Computed values

r²SCAN+rVV10 predicts that SiF4 adsorption on Si(100)-2×1 with a single Cl on each atom of every dimer (coverage 0.85 per nm², intact) has a nearest nonbonded approach of adsorbate Si to surface Cl of 3.58 Å and a largest adsorption-induced change in Si-F bond length of 0.002 Å.